First-principles data

r²SCAN+rVV10 run on single W adatom on free-standing monolayer h-BN with a six-atom ring vacancy, where the atom settles on the sheet finished: Bader charge of W = 0.98 e, Hirshfeld moment of W = 3.26 μB, net spin moment = 4 μB, shortest W-N distance = 2.13 Å, shortest W-B distance = 2.26 Å
r²SCAN ΔSCF on r²SCAN+rVV10 geometries run on (110) surface of GaAs with one OH group bound to each outermost gallium atom and one hydrogen atom to each outermost arsenic atom, Hf atom (in C6H18HfN3; bonded to 3 N, and to O of the surface) of the adsorbed product of the step O-H* + Hf(NMe2)4 → O-Hf(NMe2)3* + HNMe2, adsorption density 0.74 nm⁻² (remark: its lab check passed, but had no case like this; the surface is metastable, as it has a lower form; its calibration, in a metal, may not carry over; the product may have lower forms; less sure for a transition metal in a compound) finished: core-level Hf 4f7/2 binding energy (from the vacuum level of the adsorbate-free surface, calibrated to one measured line) = 19.87 eV
transition-state theory on r²SCAN+rVV10 run on non-crystalline SiO2 with 4.1 surface OH groups per square nanometer, tris(acetylacetonato)ruthenium adsorbed on a full inhibitor layer of (dimethylamino)trimethylsilane (bound by SiMe3(NMe2) + H* → SiC3H9* + C2H7N; 2.8 per nm²), less one molecule per cell,, 10 Pa gas pressure, 1.45 nm² cell (remark: not checked against measurements; crowded by its periodic images; one patch of a glass that a learned potential made; the slab has a lower form; with estimated vibrations) finished: log10 of the equilibrium fractional coverage by the intact molecule, ignoring reactions (250 °C) = -8.2
r²SCAN run on a-InGaZnO4 obtained at a quenching rate of 270 K ps⁻¹, O atom (bonded to 1 In, 1 Ga and 1 Zn; 3.18 Å from the defect) at interstitial H (charge +1; as a hydroxyl; nearest metals Zn at 2.5 Å, Ga at 2.6 Å, In at 2.6 Å, Zn at 2.9 Å and In at 3.1 Å) (remark: not checked against measurements; a learned potential made the glass; without the cell's charged background, about 0.2 eV higher per unit of positive charge; with the core hole its sign may differ) finished: initial-state O 1s binding-energy shift (relative to its element's mean in the defect-free film) = 0.19 eV, initial-state O 1s binding-energy shift (relative to the same atom without the defect) = 0.19 eV
RPBE//rev-vdW-DF2 run on NH(ads) on HfN(100), mixed Hf–N termination, surface cell area 1.03 nm² (remark: not checked against measurements; at best metastable in rev-vdW-DF2; the program warned about an electronic state; may be far too high, as forms that rebuild the surface were set aside) finished: mean formation energy per adsorbate (5.8 per nm², against NH3(g) and H2(g)) = 0.09 eV
r²SCAN+rVV10 run on amorphous TiO2 network, reaction Ti-O + H2 → Ti-H + H-O of one molecule with one Ti-O bond, one bond chosen for a low-lying TS, d(Ti–O) = 1.87 Å, ∠Ti–O–Ti = 101° and 124° from this bond, 5 O on the attacked Ti, 3 Ti on the leaving O (remark: barely checked against measurements; a learned potential made the glass; other bonds change too; probably about 0.2 eV too low, to judge by coupled cluster on molecules; the search is unsure in glasses with a metal; reducing the cations instead may be far more favourable; the attacked bond doesn't fully break) finished: transition-state energy (relative to the free gas and the empty glass) = 1.13 eV
TASK on r²SCAN+rVV10 geometries run on short-circuited Mo(110)/wurtzite AlN(0001)/Mo(110) capacitor, 6-cation-layer monodomain film, abrupt interfaces, body-centered cubic molybdenum strained to match (remark: the same calculation in HSE06 missed its lab check; the film is so thin that its interfaces distort its middle) finished: electron barrier (interface that the polarization points away from) = 3.03 eV, electron barrier (interface that the polarization points toward) = 3.70 eV, hole barrier (interface that the polarization points away from) = 3.01 eV, hole barrier (interface that the polarization points toward) = 2.33 eV
GGA-PBEsol run on CoSi2 (cobalt disilicide), close-packed B-type step (triangular microfacet) on the (111) surface, fluorite phase, monolayer step from vicinal (553), unreconstructed 14.1 Å terraces topped by an intact Si-Co-Si triple layer, edge termination ranked second in stability by PBEsol at the middle of the chemical potential range, its most undercoordinated atom Si with 4 neighbors, 1 extra Si per repeat unit beyond bulk and terraces finished: lowering of the step energy by relaxation (per period) = 52 meV, number of missing neighbours per period (within 2.76 Å, beyond the terraces') = 3.33, step period = 3.76 Å, step height = 3.07 Å